[Ge(C2O4)2(H2O)2]⁰(aq), octahedral, singlet, ligand bound by 4 carboxyl O; ligand, in any protonation state: oxalate
functional: B3LYP-D4/C-PCM with no outer waters
length of the shortest bond between Ge and a carboxyl O of the ligand: 1.865 Å
longest bond distance between Ge and a carboxyl O of the ligand: 1.886 Å
Ge–O(H2O) bond length: 1.984 Å